{"compound": "InGaZnO4 in the amorphous phase", "system": "O atom (bonded to 2 Ga and 1 Zn; 2.96 Å from the defect) at an O vacancy holding one H (charge +1; as H on metal; the missing O was bonded to 1 In, 1 Ga and 2 Zn; nearest metals Ga at 1.9 Å, In at 2.3 Å, Zn at 2.6 Å, Zn at 3.1 Å and In at 3.6 Å)", "method": "HSE06 on r²SCAN geometries", "remark": "such values missed their lab check; a learned potential made the glass; includes a lasting rearrangement of the glass; the sign means little, as η is near 1", "¹⁷O quadrupolar coupling constant C_Q [MHz]": 4.28}